Relaxed structures from a DFT study of the aqueous cleavage of the Ti-O bond of Ti(OH)3-OTi(OH)3 (a cluster model of TiO2) by HCl; 3 further explicit waters, its parts already together

They can include metastable forms and fragments. Learned potentials proposed many of the starting structures.

An intermediate (1 Cl, 13 H, 10 O and 2 Ti atoms, singlet), relaxed in B3LYP-D4 in a continuum of water:
26
pbc="F F F"
O -0.069 -2.082 0.404
Ti -0.894 1.191 -0.359
O -1.821 1.029 1.279
O -0.652 2.89 -1.048
O 0.659 0.783 0.348
Ti 1.64 -0.383 1.538
O 2.737 -1.128 -0.072
O 2.764 0.623 2.184
O -2.989 1.529 -1.254
Cl 2.03 -2.374 2.843
O 1.549 -1.035 -2.387
O -0.037 -0.074 2.838
O -0.923 -0.277 -1.567
H -0.423 -1.645 -0.4
H -3.396 2.378 -1.016
H 0.198 3.34 -0.925
H -1.655 -0.371 -2.195
H 0.387 -2.876 0.091
H -3.66 0.857 -1.049
H 1.929 -0.356 -2.965
H 3.653 -0.822 -0.164
H 2.306 -1.083 -0.991
H 0.63 -0.72 -2.178
H -0.83 0.318 2.358
H -0.351 -0.842 3.339
H -2.782 1.13 1.349

The products' complex (1 Cl, 13 H, 10 O and 2 Ti atoms, singlet), relaxed in B3LYP-D4 in a continuum of water:
26
pbc="F F F"
O -0.984 -1.653 1.473
Ti -1.776 0.357 1.898
O -2.328 0.288 0.097
O -2.759 -0.507 3.18
O 0.053 0.708 2.11
Ti 1.209 -0.968 -1.55
O -0.272 0.534 -1.537
O 2.346 1.092 -2.449
O 0.98 -1.373 -3.361
Cl 3.402 -1.916 -1.328
O 1.823 0.137 0.229
O 0.228 -2.095 -0.819
O -2.397 2.035 2.242
H -0.508 -1.816 0.603
H -2.969 0.957 -0.19
H -2.501 -1.339 3.608
H -1.051 0.448 -0.908
H 2.97 1.439 -1.792
H 1.481 -0.876 -4.026
H 0.02 1.459 -1.528
H 1.134 0.322 0.934
H 2.59 -0.242 0.685
H 0.282 1.612 2.379
H -1.649 -2.354 1.543
H 2.888 0.908 -3.232
H -2.213 2.843 1.738

The reactants' complex (1 Cl, 13 H, 10 O and 2 Ti atoms, singlet), relaxed in B3LYP-D4 in a continuum of water:
26
pbc="F F F"
O -1.426 -1.275 -1.177
Ti -0.123 0.479 -1.439
O 0.228 -0.028 -3.151
O -1.578 -1.395 1.492
O 1.179 -0.432 -0.53
Ti 2.057 -0.712 1.011
O 3.686 -1.46 0.657
O 2.27 0.821 1.922
O 1.011 -1.884 2.009
Cl 0.456 3.289 1.568
O 0.541 2.171 -1.375
O -2.021 1.271 -2.269
O -1.208 0.999 0.344
H -1.064 -2.066 -1.607
H -1.408 0.243 0.953
H -2.229 -1.751 2.115
H -0.766 1.709 0.876
H 1.716 1.642 1.837
H 1.272 -2.18 2.896
H -0.3 0.141 -3.947
H 0.629 2.662 -0.524
H 4.49 -1.27 1.167
H -1.576 -1.519 -0.227
H -2.643 1.549 -1.577
H -2.517 0.658 -2.837
H -0.677 -1.664 1.811

The reactants' complex (1 Cl, 13 H, 10 O and 2 Ti atoms, singlet), relaxed in B3LYP-D4 in a continuum of water:
26
pbc="F F F"
O 2.169 -2.527 1.477
Ti -1.741 -0.471 -0.093
O -0.547 0.247 -1.805
O 1.896 -0.657 -1.135
O -0.18 -1.274 0.479
Ti 1.58 -0.973 0.681
O 3.806 -0.495 0.83
O 1.338 0.552 1.748
O -2.476 -1.716 -1.195
Cl -1.157 3.331 -1.63
O -1.02 1.372 0.799
O -3.07 1.035 -0.937
O -2.814 -0.729 1.353
H 1.535 -3.203 1.766
H 4.19 -0.628 1.712
H 2.77 -0.448 -1.498
H -2.715 -0.291 2.212
H 2.083 1.118 2.001
H -2.283 -1.82 -2.14
H 0.409 -0.008 -1.715
H -0.123 1.23 1.215
H 4.074 0.399 0.561
H -0.565 1.222 -1.94
H -3.588 0.712 -1.693
H -2.643 1.88 -1.239
H -0.928 2.14 0.186

An intermediate (1 Cl, 13 H, 10 O and 2 Ti atoms, singlet), relaxed in B3LYP-D4 in a continuum of water:
26
pbc="F F F"
O 1.224 -1.432 -0.653
Ti 0.948 0.685 -1.212
O 2.131 0.271 -2.554
O -0.671 -0.167 -2.421
O -0.546 0.562 0.191
Ti -1.723 -0.849 0.958
O -1.232 0.281 2.705
O -0.73 -2.178 1.022
O 0.424 2.349 -1.775
Cl -3.663 -1.429 2.19
O -2.585 -0.928 -0.754
O 1.326 0.9 2.75
O 2.114 1.2 0.148
H 0.562 -1.809 -0.011
H 1.537 1.727 3.209
H -0.424 -0.892 -3.014
H -0.26 0.54 2.775
H 1.24 -2.047 -1.403
H -0.249 2.461 -2.465
H -1.516 -0.049 3.571
H -2.993 -1.766 -1.02
H -1.441 -0.498 -1.862
H -0.764 1.459 0.49
H 1.629 1.033 1.815
H 2.59 -0.573 -2.686
H 3.073 1.149 0.008
